DFT results

[r²SCAN] Sr2CoOsO6 (I4/m): formation energy = -2.1 eV per atom
[r²SCAN+rVV10] TlRbTe (P31m): mean atomic volume = 39 Å³ per atom